Simulation summary

formula	space group	functional	result
ZrCrGe	Pnma	r²SCAN	formation energy -0.6 eV atom⁻¹
CdNiO2	Fd-3m	r2SCAN+U	maximum local moment m_max 1.70 μ_B; μ_0M_s 0.00 T; min(E_non-FM) − E_FM -6 meV per magnetic atom